r²SCAN gives IrAg2Ni in I4/mmm a magnetic moment of 0.4 μB per atom.
HSE06 predicts that PbGa2Se2Te2 in Cccm (lattice fixed to that of BaGa2Se2Te2) has a calculated band gap of 1.8 eV.
HSE06 predicts that gillespite-type SrCrSi4O10 has a magnetic moment of 0.2 μB per atom.
HSE06 gives Hf3TaAl2C2 in P-6m2 a density of states within about 0.4 eV of the Fermi level of 0.237 states/eV per atom.
rev-vdW-DF2 predicts that HfTaSnSe6 in Cm has a density of states within about 0.2 eV of the Fermi level of 0.261 states/eV per atom.
PET-OMAD-S (machine-learned potential) gives CsInTe2 in Ama2 a formation energy of -0.7 eV per atom.
MACE-MPA-0 (machine-learned potential) gives Ru2NiGa2 in I4mm a formation energy of -0.2 eV per atom.
SOGGA gives triclinic copper tungstate in P-1 a density of states within about 0.4 eV of the Fermi level of 0.406 states/eV per atom.
PBEsol gives FeTi2Te4 in C2/m a density of states within about 0.2 eV of the Fermi level of 0.706 states/eV per atom.
HSE06 gives YLuSc2O6 in P-3m1 a calculated band gap of 4.9 eV.
HSE06+BSE predicts that Lu4Sn3GeO14 in R-3m has a refractive index at 589 nm with excitons of 2.025.
TASK predicts that C7H3F2As in P21/m (at 2 GPa) has an electron effective mass of 2.57 electron masses.